{"formula": "neodymium dioxide", "sg": "C2/m", "case": "(010) surface plane, 6.0 Å thick", "xc": "DFT (PBEsol)", "surface energy [J m⁻²]": 0.58}
{"formula": "ZnCd4SeS4", "sg": "P1", "xc": "PET-MAD-S 1.6 (machine-learned potential)", "bulk modulus B [GPa]": 61}
{"formula": "Y2Fe3Si", "sg": "P63/mmc", "xc": "PET-OMat-S (machine-learned potential)", "remark": "without LO-TO splitting", "highest phonon wavenumber at q = 0 (without LO–TO splitting) [1/cm]": 276}
{"formula": "Sr5Sn2", "case": "(001) film, about 8 Å thick, with Pb for the outermost Sn", "xc": "HSEsol", "calculated electronic band gap [eV]": 0.20}
{"formula": "Hf3RhCu2", "sg": "P4/mmm", "case": "(101) surface plane, 9.2 Å thick", "xc": "r2SCAN+SOC", "work function [eV]": 3.89}
{"formula": "Fe5Co6Al", "sg": "Immm", "case": "(001) surface plane, 17.9 Å thick", "xc": "HSEsol", "work function [eV]": 4.98}
{"formula": "YFe2O4", "sg": "C2/m", "case": "neutral Y vacancy defect, 28 atoms per supercell, pure elements as reference", "xc": "r2SCAN meta-GGA", "defect formation enthalpy ΔH_f [eV]": 7.74}
{"formula": "Zr8Bi", "sg": "I4/mmm", "case": "(001) surface plane, 4.2 Å thick", "xc": "SOGGA", "remark": "doubtful: it includes the strain energy of another functional's geometry", "surface energy [J m⁻²]": 1.60}
{"formula": "IrSnS4", "sg": "C2/m", "case": "sheet, 4 layers", "xc": "r2SCAN+D3(BJ)", "work function [eV]": 6.45}
{"formula": "CaPd2Sn", "sg": "P63/mmc", "case": "(10-10) surface plane, 7.9 Å thick", "xc": "HSE12", "calculated electronic band gap [eV]": 0.00}
{"formula": "LuCo3B2", "sg": "P6/mmm", "case": "Zr substituting for Lu, 1 in 6", "xc": "DFT-LDA", "average DOS within approximately ±0.4 eV of the Fermi level [states/eV per atom]": 0.578}
{"formula": "Mg4La2PtAg", "sg": "Amm2", "case": "(110) surface plane, 3.9 Å thick", "xc": "PET-OMAD-S (machine-learned potential)", "surface energy [J m⁻²]": 0.77}